Computed values

Formula  Space group  System  Method  Remark  Result
Cs3AlO3  P21/c  P substituting for O (site 2 of 3), 1 in 12  DFT-r2SCAN  -  net spin magnetic moment per cell 1 Bohr magnetons; maximum local spin moment 0.336 Bohr magnetons
Hf2N2ClBr  R3m  -  PBE+D3(BJ)  -  V/N 18 A^3/atom
lead cadmium telluride Pb3Cd2Te5  C2/m  In atom occupying a Cd lattice site (In(Cd)), 25% In  DFT-PBEsol  -  a-axis lattice constant 14.72 Å; unit cell dimension b 4.416 Å; lattice parameter c 10.92 Å; mean distance between the dopant and its 6 nearest neighbours 3.089 Å; relative variation of the volume per atom 0.733 %
ordered Hg0.25Zn0.75S  P-4m2  Sb atom occupying a Hg lattice site (Sb(Hg)), under +1.2% of biaxial strain in the (001) plane (on the ordered crystal's own axes), 1 in 4  DFT-r2SCAN  -  energy of substitution 2.2 eV
Cs2YAgF6  Fm-3m  (110) surface, 13.3 Å film  HSE06+D3(BJ)  -  electron affinity χ 2.6 eV
MnCoSn2 intermetallic  Fm-3m  -  DFT (LDA)  not the ground state  density of states N(E) averaged over approximately EF ± 0.4 eV 1.312 states/eV per atom; spin polarization near the Fermi level -28.47 %; maximum local spin moment 2.172 Bohr magnetons
Zr3TaC4  Pm-3m  -  DFT-PBEsol  -  bulk modulus B 262 GPa
strontium cobalt arsenide SrCo2As2  I4/mmm  -  DFT-PBEsol  -  density of states N(E) averaged over approximately EF ± 0.2 eV 0.714 states/eV per atom; spin polarization near the Fermi level 28.82 %; maximum local spin moment 0.433 Bohr magnetons
Ga3NAs2  Imm2  (100) surface plane, 5.6 Å film  r2SCAN+D4  -  E_vac − E_VBM 5.4 eV
ordered Sn0.5Ge0.5Se  P21/m  -  rev-vdW-DF2  -  theoretical E_gap 0.5 eV
Al5P3Sb2  I-4m2  (100) surface, 8.1 Å film  DFT-PBE  doubtful: it includes the strain energy of another functional's geometry  specific surface energy 0.7 J/m2
ScAsSe2Te  R3m  2D sheet, 1 layer  optB88-vdW  doubtful  electron affinity χ 5.3 eV